Calculated properties

r²SCAN+rVV10 + harmonic transition-state theory on rescaled rev-vdW-DF2 geometries and vibrations predicts that subsurface P migration toward the (100) surface of Rh (P at 1.7 atoms/nm², initial state the most stable site 2.15–4.3 Å beneath the surface, final state the most stable surface site) (remark: not checked against measurements; a host atom moved far off its site; the saddle leads to a state with a displaced host atom) has a lg(k/s⁻¹) at 200 °C of 7.7, a lg(k/s⁻¹) at 300 °C of 8.6 and a lg(k/s⁻¹) at 400 °C of 9.2. rev-vdW-DF2 + harmonic transition-state theory gives subsurface N migration toward the (100) surface of Mo (1.3 N/nm², most stable site at 2.15–4.3 Å depth → most stable site at depth ≤ 2.15 Å) (remark: this method missed its lab check) a lg(k/s⁻¹) at 200 °C of 2.8, a lg(k/s⁻¹) at 300 °C of 4.6 and a lg(k/s⁻¹) at 400 °C of 5.8. rev-vdW-DF2 + harmonic transition-state theory gives indiffusion of atomic chlorine at the cobalt/silicon-terminated CoSi(100) surface (areal density 1.3 Cl nm⁻², inward hop from the lowest-energy on-surface site to the lowest-energy site between 2.15 and 4.3 Å deep) (remark: not checked against measurements; a lower route may have been missed; the saddle leads to a state with a displaced host atom) a lg(k/s⁻¹) at 200 °C of -89.8, a lg(k/s⁻¹) at 300 °C of -72.1 and a lg(k/s⁻¹) at 400 °C of -59.6. RPBE + harmonic transition-state theory on rescaled rev-vdW-DF2 geometries and vibrations predicts that outward diffusion of N at the Al/Ru-terminated RuAl(110) surface (1.3 N atoms/nm², from its most stable site 2.15 to 4.3 Å deep to that up to 2.15 Å deep) (remark: not checked against measurements) has a lg(k/s⁻¹) at 200 °C of -0.1, a lg(k/s⁻¹) at 300 °C of 2.2 and a lg(k/s⁻¹) at 400 °C of 3.9. RPBE + harmonic transition-state theory on rescaled rev-vdW-DF2 geometries and vibrations gives outdiffusion of atomic sulfur at the aluminum/rhodium-terminated RhAl(110) surface (S at 1.3 atoms/nm², initial state the most stable site 2.15–4.3 Å beneath the surface, final state the most stable surface site) (remark: not checked against measurements; metastable, as a structure with a displaced host atom lies lower; the saddle leads to a state with a displaced host atom) a lg(k/s⁻¹) at 200 °C of 11.8, a lg(k/s⁻¹) at 300 °C of 12.1 and a lg(k/s⁻¹) at 400 °C of 12.2. BEEF-vdW + harmonic transition-state theory on rescaled rev-vdW-DF2 geometries and vibrations gives B out-diffusion at Sc-terminated ScSi(010) (a, b, c with c < a < b, 1.7 atoms of B per nm², segregation from the most stable site ≤ 2.15 Å deep to the most stable surface site) (remark: not checked against measurements; run without spin, though it may be magnetic; metastable, as a structure with a displaced host atom lies over 1 eV lower) a lg(k/s⁻¹) at 200 °C of 7.9, a lg(k/s⁻¹) at 300 °C of 8.8 and a lg(k/s⁻¹) at 400 °C of 9.4. rev-vdW-DF2 + harmonic transition-state theory predicts that N out-diffusion at Al-terminated Al3Ti(110) (weakest-bound N_ads of 4 per cell (5.7 atoms nm⁻²), starting 2.15–5 Å below the surface and ending in the first 2.15 Å below it, both at minimum-energy sites, coadsorbates staying on the surface) (remark: not checked against measurements; a lower route may have been missed) has a lg(k/s⁻¹) at 200 °C of 3.7, a lg(k/s⁻¹) at 300 °C of 5.3 and a lg(k/s⁻¹) at 400 °C of 6.5. rev-vdW-DF2 + harmonic transition-state theory gives H out-diffusion at the Mo/Si-terminated tetragonal MoSi2(110) surface (absorbed H (up to 2.15 Å deep) to adsorbed, each in its lowest-energy site, 1.9 atoms/nm², over-barrier hopping only) (remark: not checked against measurements) a lg(k/s⁻¹) at 200 °C of 11.1, a lg(k/s⁻¹) at 300 °C of 11.5 and a lg(k/s⁻¹) at 400 °C of 11.7. transition-state theory on r²SCAN+rVV10 gives the reaction Al-O + H2O → Al-OH + H-O of one molecule with one Al-O bond in non-crystalline LaAlO3 (reaction at Al in 4-fold O coordination, cleaving a representative 1.78 Å bond to O that is linked to 2 Al and 1 La at 114° and 122° to the cleaved bond) (remark: not checked against measurements; a learned potential made the glass; other bonds change too; the search is unsure in glasses with a metal; includes the molecule's move from another atom, where it may react more easily; no tunnelling or back reaction) an intrinsic rate constant at 400 °C with the molecule in place at the bond (log10 of the value in s⁻¹) of 1.9 and an intrinsic rate constant at 900 °C with the molecule in place at the bond (log10 of the value in s⁻¹) of 6.6. transition-state theory on r²SCAN+rVV10 predicts that the reaction Te-O + NH3 → Te-NH2 + H-O of one molecule with one Te-O bond in amorphous TeO2 (at one 2.03 Å bond picked as typical, with the attacked Te bonded to 4 O, and the leaving O to 2 Te at an angle of 123° to the bond) (remark: not checked against measurements; a learned potential made the glass; other bonds change too; may be several orders of magnitude too high; includes the molecule's move from another atom, where it may react more easily; the attacked bond doesn't fully break; no tunnelling or back reaction) has an intrinsic rate constant at 25 °C with the molecule in place at the bond (log10 of the value in s⁻¹) of -26.0. r²SCAN+rVV10 + harmonic transition-state theory on rescaled rev-vdW-DF2 geometries and vibrations gives outward diffusion of F at the Al-terminated θ-CuAl2(001) surface (the most weakly bound atom of an adsorbed layer of 5.5 F atoms/nm² (4 per cell), with the others left on the surface, from its most stable site up to 2.15 Å deep to that on the surface) (remark: not checked against measurements; the saddle leads to a state with another adatom moved) a lg(k/s⁻¹) at 200 °C of 5.5, a lg(k/s⁻¹) at 300 °C of 6.8 and a lg(k/s⁻¹) at 400 °C of 7.8. transition-state theory on r²SCAN+rVV10 predicts that the reaction Ge-Ge + H2S → Ge-SH + H-Ge of one molecule with one Ge-Ge bond in non-crystalline GeSe (at one 2.5 Å bond picked for a low product and as typical, with the attacked Ge bonded to 3 Se and 1 Ge, and the leaving Ge to 4 Ge at angles of 82°, 107° and 112° to the bond) (remark: not checked against measurements; a learned potential made the glass; may be several orders of magnitude too high; no tunnelling or back reaction) has an intrinsic rate constant at 25 °C with the molecule in place at the bond (log10 of the value in s⁻¹) of 0.7 and a decadic logarithm of the rate in s⁻¹, normalised per bond, with the dissolved molecules in equilibrium with 1 bar of gas at 25 °C of -24.9.